[HSE03] PuTl3 (Pm-3m): computed band gap = 0.00 eV
[HSE06] ordered Zr0.25Ti0.75Si0.75Ge0.25 (Pm) (remark: doubtful: it includes the strain energy of another functional's geometry): formation energy = -0.80 eV/atom
[PET-OMat-S (machine-learned potential)] antiperovskite FeCo3N: bulk modulus = 214 GPa
[r2SCAN+D3(BJ)] Al3SiCP2N (P1) (remark: doubtful: it includes the strain energy of another functional's geometry): energy relative to the Pm order with 62% unlike pairs = 126.6 meV/atom
[PBEsol] Al2SnS (I-42d): elastic Debye temperature = 306.6 K
[r2SCAN] tantalum(IV) carbide (TaC) (P-62m), -3% biaxial (10-10) strain at constant perpendicular cell length: density of states within about 0.2 eV of the Fermi level = 0.579 states/eV per atom, energy relative to the unstrained cell = 47.08 meV/atom, mean in-plane stress, positive in tension = -21.92 GPa
[r2SCAN+rVV10] M-carbon (C) (C2/m): computed band gap = 3.65 eV; vs experimental value: C (diamond, Fd-3m): band gap = 5.4 eV (300 K)
[PBEsol] ZrTa2W8 (C2/m): density of states within about 0.4 eV of the Fermi level = 0.512 states/eV per atom, shear modulus (Hill average) = 111.5 GPa, Young's modulus (Hill average) = 294.0 GPa, Poisson's ratio (Hill average) = 0.319, longitudinal speed of sound in a polycrystal = 4.855 km/s, transverse speed of sound in a polycrystal = 2.506 km/s
[r2SCAN+D3(BJ)] Ga2S2Se (R-3m): density of states within about 0.2 eV of the Fermi level = 0.117 states/eV per atom
[r2SCAN] Al5NAs2Sb2 (R3m): density = 3.962 g/cm³, mean distance to the nearest neighbour = 2.343 Å, lattice constant a = 3.994 Å, lattice constant c = 49.35 Å, mean distance from the Al site to its first shell of neighbours = 2.449 Å
[PET-OMat-S (machine-learned potential)] Hg2Cd3S3Se2 (R3m): formation energy = -0.43 eV/atom
[r2SCAN] MnRh2Ge4 (P4/mmm): formation energy = -0.10 eV/atom
[LAK] Pb3Cd2Se5 (R-3m) (remark: doubtful: it includes the strain energy of another functional's geometry): formation energy = -0.66 eV/atom
[GAM] LaPdInGa2 (Imm2), +4.5% biaxial (100) strain at constant perpendicular cell length: computed band gap = 0.00 eV
[LDA] C31H19N3 (Cc), at 4.5 GPa: hole mass (harmonic mean over directions) = 2.317 m_e
[r2SCAN] GaAlN2 (P3m1), P3m1 order with 25% unlike pairs: formation energy = -1.18 eV/atom
[LDA] AgNi2Sn4 (R-3m) (remark: doubtful): density of states within about 0.2 eV of the Fermi level = 0.345 states/eV per atom
[PBEsol+SOC] WTiCo8Al2 (P3m1): net magnetic moment = 0.26 μB/atom
[rSCAN] PbTa2O6 (P-31m): computed band gap = 3.15 eV
[PBEsol] Al3Mo2Cu (P4/mmm), in the unit cell of Ti3Mo2Cu: density of states within about 0.2 eV of the Fermi level = 0.885 states/eV per atom, elastic constant C33 = 107.5 GPa, elastic constant C44 = 80.84 GPa
[r2SCAN] half-Heusler MgCuSb, biaxial ε_∥ = +1.5%, (001) plane: lowest optical phonon at the zone centre (negative if imaginary) = 157.1 cm⁻¹
[PBEsol+DMFT] Ta2CoAl3 (P63/mmc): largest lasting moment of a d shell in the paramagnet = 0.274 μB, largest instantaneous moment of a d shell = 1.404 μB, mass enhancement of the quasiparticles = 1.235
[MACE-MPA-0+D3(BJ) (machine-learned potential)] Ag2CdGeSe3Te (Cm), +1% [100] uniaxial strain: energy relative to the unstrained cell = 0.269 meV/atom, uniaxial stress, positive in tension = 0.317 GPa
[rVV10] C8H6S2 (P21/c), +1.2% shear strain between [001] and [010]: computed band gap = 2.38 eV
[r2SCAN] MnCo2Zn (R-3m) (remark: not the ground state; doubtful): volume = 11.8 Å³/atom
[PBEsol] FeCuSb2O6 (R3): formation energy = -1.17 eV/atom
[WC] Fe5Ir (Cmmm): net magnetic moment = 2.11 μB/atom
[PET-OMat-S (machine-learned potential)] MoFeGaC (P-3m1): volume = 12.1 Å³/atom
[r2SCAN] WPt2Al4 (R-3m): bulk modulus = 173 GPa
[BEEF-vdW] C5P4 (R3c): volume = 27.6 Å³/atom
[PET-OMat-S (machine-learned potential)] Ni5LiP (P4/mmm), under uniaxial strain of +4.5% in the [110] direction, other dimensions fixed: energy relative to the unstrained cell = 16.65 meV/atom, uniaxial stress, positive in tension = 9.631 GPa
[HSE06] AgLi2IrH6 (P-3m1), biaxial ε_∥ = -1%, (0001) plane: volume = 10.6 Å³/atom